Computed values

We ran r²SCAN+rVV10 on the reaction O-H* + Al(OiPr)3 → O-Al(OiPr)2* + iPrOH (first ligand exchange) on α-cristobalite SiO2(101) with 4.9 single silanols per nm² (1.63 nm² cell) and found that its highest occupied level of the slab (before the step, relative to vacuum) is -8.31 eV, its lowest unoccupied level of the slab (before the step, relative to vacuum) is -1.59 eV and its change in the cell's outward dipole (at the transition state, from the surface before the step) is 0.44 e Å.
We ran r²SCAN+rVV10 on the reaction GaEt3 → GaEt2* + Et* (dissociative adsorption) on bare α-Al2O3(0001) (1.37 nm² cell) and found that its highest occupied level of the slab (before the step, relative to vacuum) is -6.70 eV, its lowest unoccupied level of the slab (before the step, relative to vacuum) is -1.34 eV and its change in the cell's outward dipole (with the products adsorbed, from the surface before the step) is 0.27 e Å.
We ran r²SCAN+rVV10 on the etch step (*N)2SiF2 + HCl(g) → (*N)SiClF2 + *NH (HCl breaking the Si-N back bond; once the site has reacted with 1 HF) on β-Si<sub>3</sub>N<sub>4</sub>(10-10) with 4.5 × 10¹⁴ NH<sub>2</sub>/cm² and 4.5 × 10¹⁴ NH/cm² (computational cell spanning 1.32 nm² in the surface plane) and found that its highest occupied level of the slab (before the step, relative to vacuum) is -4.94 eV, its lowest unoccupied level of the slab (before the step, relative to vacuum) is -0.83 eV and its change in the cell's outward dipole (with the products adsorbed, from the surface before the step) is -0.07 e Å.